Simulation summary

r2SCAN+rVV10 predicts that HfZrSnO5 in P21/c has an average volume per atom of 13.0 Å³/atom. r2SCAN+rVV10 gives BiNbO₄ in C2/c, monoclinic a crystal density of 7.77 g/cm3 and an E_coh of 5.80 eV atom⁻¹. Measurements on BiNbO4 (phase not stated) find a density of 7.297 g/cm³ (from XRD lattice parameters). AFQMC on the volume (with the RPA's size correction) gives NaNbF₆ in Fm3̄m, cubic an equilibrium volume V0 from auxiliary-field QMC of 18.01 Å³/atom and a relative AFQMC correction to the equilibrium volume of -1.1 %. r²SCAN gives Ti₅CN₄ in I4/m, tetragonal a crystal density of 5.32 g/cm3, an energy relative to the most stable decomposition products of 1 meV atom⁻¹, an E_coh of 6.79 eV atom⁻¹ and a total density of states (TDOS) at EF of 0.38 per eV per atom. r²SCAN gives Ga₂TaO₃ in P1̄, triclinic a magnetic moment of 0.00 μB per atom. PBEsol predicts that SmPd₃Al₉ in R32, rhombohedral has an incompressibility of 111 GPa. r2SCAN+rVV10 gives Li₂HgSiTe₄ in I4̄, tetragonal a magnetic moment of 0.00 μB per atom. r²SCAN predicts that YPdSb in P6₃mc, hexagonal has a crystal density of 7.80 g/cm3, an E_coh of 4.78 eV atom⁻¹ and a total density of states (TDOS) at EF of 0.074 per eV per atom.